| Compound | Space group | Theory | Remark | Net moment [μB/atom] |
|---|---|---|---|---|
| orthorhombic As2NiPd2 | Ibam | r2SCAN meta-GGA | - | 0.00 |
| Pr2Ni3As4 | P-4m2 | r2SCAN meta-GGA | 4f moments left out | 0.00 |